Crystal; Case; Method; Remark; Result
InGaZnO4 in a low-density amorphous state at 5.53 g/cm³; "Ga atom (bonded to 4 O; to 5 O without the defect; 2.80 Å from the defect) at an O vacancy holding two H (charge +2; as one H on metal and a hydroxyl; the missing O was bonded to 1 Ga and 2 Zn; nearest metals Ga at 2.1 Å, Zn at 2.2 Å, Zn at 2.5 Å, Zn at 3.3 Å and Ga at 3.9 Å)"; r²SCAN; "not checked against measurements; a learned potential made the glass; without the cell's charged background, about 0.2 eV higher per unit of positive charge; with the core hole its sign may differ"; "initial-state Ga 1s core-level binding energy shift relative to the Ga average in the defect-free film 0.17 eV; Ga 1s binding energy shift without final-state effects, relative to the same atom in the absence of the defect 0.39 eV"
Ru monomer at an A step (square microfacet) on Ru(0001), with Bi at every third edge site; -; RPBE; "the same calculation in r2SCAN+rVV10 missed its lab check on metal adatoms; the adatom is metastable, as it's lower once it enters or rearranges the surface; functionals disagree on its spin; the added element's arrangement is assumed"; adsorption energy of the adatom attached to the step from the lower terrace, free-atom reference (negative = bound) -5.652 eV
SnSe2 monolayer supported on a polar α-In2Se3-like Ga2Se3 monolayer; 1×1 on 1×1 cells, the polar layer strained to fit, the polar layer's dipole towards SnSe2, which lies on its fourfold side; HSE06 on r²SCAN+rVV10 geometries; not checked against measurements; "ΔEv (SnSe2 edge minus polar-layer edge) -1.089 eV; SnSe2 VBM vs. vacuum below the polar layer -7.796 eV; CBM offset ΔE_CBM of SnSe2 referenced to the polar layer -1.596 eV; lowest conduction-band energy of SnSe2 referred to the vacuum on the polar-layer side of the heterostructure -6.303 eV"
gas-phase reaction WCl5(AsH3) → WCl5 + AsH3; -; ωB97M(2)//PBE0-D3(BJ); "this method missed its lab check; spin-orbit coupling is treated only roughly"; enthalpy of bond dissociation at 298 K 55.7 kJ mol⁻¹